Simulation summary

When the gas-phase dissociative ionization e⁻ + Fe(CO)4(SMe2) → Fe(CO)3(SMe2) + CO⁺ + 2 e⁻ is calculated with B2GP-PLYP-D3(BJ)//ωB97X-D3(BJ) (remark: not checked against measurements; the double hybrid and the other functionals disagree; a ground state's spin is unsure; spin-contaminated), the thermochemical threshold energy at 0 K is 17.48 eV.

We ran r2SCAN-D4/SMD//B3LYP-D4 on the cleavage of the Si–Si bond in the Si cluster model SiH(OH)2-SiH3 by aqueous OH⁻ (3 additional explicit water molecules, 1 M etchant, associative mechanism) (remark: this method missed its lab check; the change with temperature is unreliable) and found that its log10 of the Eyring rate per bond in s⁻¹ (80 °C, 1 mol/L of etchant) is 6.5.

When the etch step (*O)2SiF(OH) + H2O(g) → (*O)SiF(OH)2 + *OH (H2O breaking the Si-O back bond) on hydroxylated α-quartz SiO2(0001) surface with a geminal silanol density of 9.7 OH/nm² (simulation cell with a 1.44 nm² cross-section parallel to the surface) is calculated with r2SCAN+rVV10, the length of the new Si-O bond in the product is 1.63 Å and the length of the new O-H bond in the product is 0.97 Å.

When Cu(dmap)2 adsorbed on Cu(111) (dmap: 1-dimethylamino-2-propoxide) is calculated with rev-vdW-DF2, the shortest bond from adsorbate Cu to surface Cu is 2.59 Å, the shortest bond from adsorbate O to surface Cu is 2.04 Å, the longest C-C bond length within the adsorbate is 1.53 Å, the Cu-O bond length within the adsorbate is 1.90 Å, the C-O bond length within the adsorbate is 1.43 Å and the longest C-N bond length within the adsorbate is 1.47 Å.

When the Al_Ni defect at the Σ9 (221)[1-10] symmetric tilt GB in CsCl-type NiAl (1.35 solutes per nm² of boundary) is calculated with PBEsol (remark: not checked against measurements; a lower structure may exist), the segregation energy from the same sort of site in bulk NiAl (negative if bound) (most stable site) is -1.19 eV.

When interstitial C (in the electrode's outer plane; nearest its centre are C at 0.0 Å, N at 1.3 Å and Ti at 2.0 Å) in a stack of TiN(001)/amorphous HfO2/TiN(001) with an excess of 5.2 O atoms nm⁻² is calculated with PBEsol on r2SCAN geometries (remark: atoms' shifts narrowly missed their lab check; one small model of the interface; the stack has a lower, rebuilt form; includes a wider rearrangement of the stack; atoms move off their sites), the initial-state N 1s binding-energy shift caused by the defect (one atom 3.0 Å from the defect's centre, the 3rd highest in value of 3 sorts there) is -0.36 eV, the initial-state N 1s binding-energy shift caused by the defect (one atom 3.0 Å from the defect's centre, the 2nd highest in value of 3 sorts there) is -0.15 eV, the initial-state N 1s binding-energy shift caused by the defect (one atom 3.0 Å from the defect's centre, the highest in value of 3 sorts there) is 0.01 eV, the initial-state N 1s binding-energy shift caused by the defect (one atom 3.1 Å from the defect's centre, the 3rd highest in value of 3 sorts there) is -0.35 eV, the initial-state N 1s binding-energy shift caused by the defect (mean over 3 atoms 3.1 Å from the defect's centre, the 2nd highest in value of 3 sorts there) is -0.05 eV and the initial-state N 1s binding-energy shift caused by the defect (one atom 3.1 Å from the defect's centre, the highest in value of 3 sorts there) is 0.01 eV.

We ran rev-vdW-DF2//r2SCAN+rVV10 on the reaction PH2* → PH* + H* (decomposition of an adsorbed fragment; the group's H moves to a surface As atom that is three or more bonds from its site, and its P atom bonds to a surface Ga atom that is two bonds from its site) at a threefold atom at the trench's edge and the dimer atom that it bears (Ga-PH2 and As-H) on otherwise clean GaAs(001)-β2(2×4) (2.55 nm² cell) (remark: r2SCAN+rVV10 missed its lab check on barriers) and found that its activation barrier is 1.00 eV and its reverse barrier is 0.16 eV.

When CH3CHC adsorbed on Mo/N-terminated β-Mo2N(001) is calculated with r2SCAN+rVV10//rev-vdW-DF2 (remark: the same calculation in rev-vdW-DF2 missed its lab check), the formation energy (against CH4(g) and H2(g)) is 2.01 eV.

We ran ωB97M-V//ωB97X-D3(BJ) on the gas-phase reaction Si(CH3)3(NHSi(CH3)3) + SiCl(OSiH3)3 → SiCl(CH3)3 + Si(CH3)3(NHSi(OSiH3)3) (second reactant: a molecular model of a chloride; surface modeled: silica) (remark: not checked against measurements) and found that its reaction enthalpy at 298 K is -33.2 kJ/mol, its Gibbs energy of reaction at 100 °C and 1 bar is -23.2 kJ/mol, its Gibbs energy of reaction at 200 °C and 1 bar is -20.9 kJ/mol, its Gibbs energy of reaction at 300 °C and 1 bar is -18.7 kJ/mol and its Gibbs energy of reaction at 400 °C and 1 bar is -16.5 kJ/mol.

We ran PBEsol on rock salt-type AlN:Cr (16.7% of cations) (stress-free, Al40Cr8N48 SQS supercell, one configuration) (remark: the same calculation in r2SCAN+rVV10 missed its lab check; an electronic state is unsure) and found that its energy relative to the wurtzite phase is -8.8 meV per formula unit.

When GaN in the sodium chloride structure with Ca occupying 6.25% of the cation positions and 2.08% of the N positions left vacant to balance the charge (stress-free, Ga45Ca3N47 SQS supercell, one configuration) is calculated with PBEsol (remark: the same calculation in r2SCAN+rVV10 missed its lab check), the energy relative to the wurtzite phase is 678.8 meV per formula unit.

We ran TASK on r2SCAN+rVV10 geometries on 2H-WSe2 (P63/mmc) with P on 1.56% of the Se sites (5.0×10²⁰ cm⁻³) (bulk layered crystal, periodic array of neutral dopants, at the undoped r2SCAN+rVV10 lattice, no spin-orbit coupling) (remark: the same calculation in HSE06 missed its lab check; the sampled k-points may miss some valleys) and found that its optical effective mass (undoped host with as many holes in jellium) is 0.837 m_e and its unscreened plasma energy (undoped host with as many holes in jellium) is 0.911 eV.

When one HCl molecule in hydrogenated amorphous silicon carbonitride (SiCN:H) with 39% H (modelled as Si36N22C28H54) (at one cell's bottleneck, in a ring of 9 Si, 6 C and 3 N atoms, centred 2.03 Å from the nearest atom of the undisturbed glass, closest contact H to C 1.95 Å) is calculated with PBE0-D3(BJ) on r2SCAN+rVV10 geometries (remark: not checked against measurements; the glass is a bond-switching model; for the intact gas, which may also react with the glass; the top is approximate, as no saddle converged), the barrier to permeation (highest point of the easiest path through the glass, relative to the free gas) is 0.45 eV and the barrier to diffusion (highest point of the easiest path through the glass, relative to the lowest site) is 0.84 eV.

We ran G0W0@r2SCAN + r2SCAN relaxation energies on interstitial Pd in beta-Si3N4 in P63/m (remark: a lower state may be missing; less sure for a partly filled d or f shell; the host's gap may be too narrow; not converged with the cell's size; not checked against measurements) and found that its transition level above valence band (+1/0) is 2.12 eV and its transition level above valence band (0/-2) is 5.44 eV.

When O_i in a-In-Ga-Zn-O (In:Ga:Zn = 10:1:1) (site that forms a peroxide in charge state 0, with one O bonded to In at 2.23 and 2.25 Å and the other to Zn at 1.97 Å and In at 2.26 and 2.41 Å) is calculated with HSE06 (remark: a learned potential made the glass; not checked against measurements, and a related check on crystals missed; a single hole may be bound too weakly; one site in one model), the transition level below conduction band (0/-1) is 0.15 eV, the transition level below conduction band (-1/-2) is 0.61 eV, the transition level above valence band (0/-1) is 1.93 eV and the transition level above valence band (-1/-2) is 1.46 eV.

When Co/Si-terminated CoSi(100) with C in a subsurface interstitial position (most stable subsurface site within 2.15 Å of the surface, 1.3 C per nm²) is calculated with BEEF-vdW on rescaled rev-vdW-DF2 geometries (remark: the same calculation in rev-vdW-DF2 missed its lab check on pure metals; the clean slab may be magnetic), the absorption energy (C taken from gaseous CH4 minus 2 H2, negative if exothermic) is 3.52 eV.

When the gas-phase reaction Mo(OtBu)6 → Mo(OH)(OtBu)5 + Me2C=CH2 is calculated with ωB97M-V//PBE0-D3(BJ) (remark: not checked against measurements), the reaction enthalpy at 298 K is 59.2 kJ/mol, the Gibbs energy of reaction at 298 K and 1 bar is -1 kJ/mol, the Gibbs energy of reaction at 500 K and 1 bar is -43 kJ/mol and the Gibbs energy of reaction at 700 K and 1 bar is -83 kJ/mol.

We ran r2SCAN-D4/SMD//B3LYP-D4 on the aqueous cleavage of the Si-H bond of SiF3-H by water (3 further explicit waters, in pure water, an alternative to the lowest path found, associative path) (remark: this method missed its lab check; rough, as a constrained structure stands in for a saddle) and found that its Gibbs energy barrier at 25 °C (largest rise from the reactants or any minimum reached first) is 44.8 kJ/mol.

We ran r2SCAN on HSE06 geometries on interstitial Sc in diamond cubic Si in Fd-3m (charge +2, spin 1/2, about C3v symmetry, nucleus: Si with 4 Si at 2.35 to 2.47 Å and 1 Sc at 2.77 Å, 2.77 Å from the atom with the most spin, mean of 3 alike) and found that its net spin on the atom (in its Voronoi cell) is 0.025 electrons.

When the Pt-Cu compound Pt7Cu in Fm-3m, cubic is calculated with r2SCAN + Boltzmann transport (remark: this method missed its lab check), the phonon-limited resistivity at 295 K is 9.79 μΩ cm, the phonon-limited resistivity at 373 K is 12.4 μΩ cm and the phonon-limited resistivity at 673 K is 21.4 μΩ cm.

We ran HSE06//r2SCAN+rVV10 on hydroxylated hexagonal La2O3(0001) (rearranged, surface OH) with 1.7 HF/nm² adsorbed (simulation cell with a 1.20 nm² cross-section parallel to the surface) (remark: a rebuilt layer, which a real surface needn't reach) and found that its highest occupied level of the slab's upper half (relative to vacuum) is -5.61 eV and its lowest unoccupied level of the slab's upper half (relative to vacuum) is -0.91 eV.

When the gas-phase dissociative electron attachment e⁻ + HfCp(NH2)3 → Hf(NH2)3 + Cp⁻ is calculated with B2GP-PLYP-D3(BJ)//ωB97X-D3(BJ) (remark: not checked against measurements), the thermochemical threshold energy at 0 K is 2.66 eV.

We ran HSE06 on r2SCAN geometries on a Zn atom (bonded to 4 O; 3.25 Å from the defect) at an O vacancy holding one H (charge -1; as H on metal; the missing O was bonded to 3 In and 1 Zn; nearest metals In at 2.2 Å, In at 2.2 Å, Zn at 2.3 Å, In at 2.3 Å and Ga at 3.2 Å) in amorphous In-Ga-Zn oxide (In:Ga:Zn = 4:2:3) (remark: such values missed their lab check; a learned potential made the glass; it may ionize in a larger cell; metals trap two of the electrons, and in HSE06 such forms are almost never as stable as charge +1) and found that its quadrupole coupling C_Q of ⁶⁷Zn is 27.3 MHz.

We ran PBEsol + Landauer transport on the θ-CuAl2 (112)[1-10] symmetric tilt grain boundary with Si replacing Cu (1.21 solutes per nm² of boundary) (remark: the same calculation in r2SCAN missed its lab check on pure metals' clean boundaries; may include another fault beside the boundary; a lower structure may exist; the solute hardly binds there; the solute's site lies off the boundary plane; may not be converged) and found that its specific resistance added to the clean boundary's is 0.061 fΩ m², its specific resistance is 0.577 fΩ m², its mean electron reflection probability is 37.2 % and its Landauer conductance per area is 0.6455 ×10¹⁵ S/m².

When the gas-phase reaction LaCl2(NH2) → LaCl2 + NH2 is calculated with a collision-limit estimate on r2SCAN-D4//PBE0-D3(BJ) (remark: not checked against measurements), the log10 of an upper bound on the high-pressure rate constant in s⁻¹ (200 °C) is -26.4, the log10 of an upper bound on the high-pressure rate constant in s⁻¹ (300 °C) is -18.8 and the log10 of an upper bound on the high-pressure rate constant in s⁻¹ (400 °C) is -13.4.

We ran PBE0-D3(BJ)//ωB97X-D3(BJ) on gaseous FeI(CO)3 (name: tricarbonyliodoiron) (remark: a ground state's spin is unsure) and found that its electronic energy of the quartet relative to the doublet is 0.13 eV.

When D019 Ir3Mo (r2SCAN-optimized geometry) is calculated with r2SCAN with spin–orbit coupling + Boltzmann transport with a constant mean free path (remark: the same calculation in r2SCAN missed its lab check), the apparent carrier density from the size of the mean Hall coefficient at 295 K is 16.9 ×10²² cm⁻³ and the Hall mobility at 295 K per nm of mean free path is 0.376 cm²/(V s).

We ran ωB97X-D3(BJ) on gaseous SiCl3(dmae) (name: trichloro(2-dimethylaminoethoxy)silane) and found that its Hirshfeld charge on the Si atom is 0.40 e, its least positive Hirshfeld charge on one Cl atom is -0.12 e, its most positive Hirshfeld charge on one Cl atom is -0.10 e and its Hirshfeld charge on the 2-dimethylaminoethoxo ligand is -0.08 e.

When the reaction GeH2(g) → GeH2* (addition to dangling bonds; the Ge atom bridges the two sites) at two bonded surface atoms (bare Ge and bare Ge) on otherwise H-saturated Ge(110) (cell cross-section 1.36 nm² parallel to the surface) is calculated with RPBE//r2SCAN+rVV10 (remark: not checked against measurements), the reaction energy (from the separated reactants to the product) is -1.27 eV.

We ran r2SCAN+rVV10 on Li adatom on a free-standing 1H-WS2 monolayer with a V_S2 column vacancy (top and bottom S of the same column missing) (at its final position after adsorption) and found that its Bader charge of Li is 0.92 e, its Hirshfeld moment of Li is 0.01 μB, its net spin moment is 1 μB and its shortest Li-W distance is 2.93 Å.

When gaseous ZnHBr (name: bromohydridozinc) is calculated with ωB97M-V//ωB97X-D3(BJ) (remark: not checked against measurements), the vertical ionization energy is 10.63 eV, the adiabatic ionization energy is 10.45 eV, the adiabatic electron affinity is 0.35 eV and the anion vertical detachment energy is 1.42 eV.

We ran HSE06//r2SCAN+rVV10 on the reaction OH(surface) + 1/2 F2(g) → F(surface) + 1/2 O2(g) + 1/2 H2(g) on hydroxylated β-Ga2O3(010), with 5.8 terminal OH and 5.8 bridging OH per nm², after replacing 8.7 OH per nm² by F (1.37 nm² cell) (remark: not checked against measurements; a rebuilt layer, which a real surface needn't reach) and found that its mean reaction energy (from zero up to this coverage) is -0.57 eV.